First-principles data

According to r²SCAN+rVV10, IrIn3F (space group Cmmm) has a resistivity–mean free path product along the worst axis of 23.3 ×10⁻¹⁶ Ω m².